* monoclinic hafnium oxide, substitutional H on the O site, 3-fold O site, q = +1, 1e20 cm⁻³ defects, no phonon-carrier scattering: r2SCAN + T-matrix and Boltzmann transport (remark: this method missed its lab check on dopants that give free carriers; the defect's scattering is probably a little low; the host's anharmonic force constants fit less well than usual) ⟨τ<sub>ph</sub>-def⁻¹⟩ at 1.5 THz 1.2 ns⁻¹, ⟨τ<sub>ph</sub>-def⁻¹⟩ at 2 THz 4.6 ns⁻¹, ⟨τ<sub>ph</sub>-def⁻¹⟩ at 3 THz 18 ns⁻¹, ⟨τ<sub>ph</sub>-def⁻¹⟩ at 4 THz 26 ns⁻¹, ⟨τ<sub>ph</sub>-def⁻¹⟩ at 6 THz 45 ns⁻¹, ⟨τ<sub>ph</sub>-def⁻¹⟩ at 8 THz 57 ns⁻¹